Computed values

TlI-type SnS
functional: r2SCAN+rVV10
E_f: -0.50 eV per atom
experiment: SnS (Pnma): formation enthalpy = -105 kJ/mol

AlTlGeS3 in P2_1/m
functional: DFT (r2SCAN)
E_f: -0.75 eV per atom

Cu2SiTe3 in Imm2
functional: r2SCAN+rVV10
E_f: -0.09 eV per atom

SrV0.75Nb0.25O3 in Pm-3m, random alloy
functional: r2SCAN+U
E_f: -3.06 eV per atom